First-principles data

amorphous InGaZnO<sub>4</sub>, O atom (bonded to 3 In, 1 Ga and 1 Zn; 3.86 Å from the defect) at an O vacancy (charge 0; the missing O was bonded to 1 In, 1 Ga and 2 Zn; nearest metals Zn at 1.5 Å, Ga at 2.0 Å, Zn at 2.3 Å, In at 2.9 Å and Ga at 3.3 Å)
functional: LAK on r2SCAN geometries
remark: such values missed their lab check; a learned potential made the glass
¹⁷O QCC (C_Q): 1.67 MHz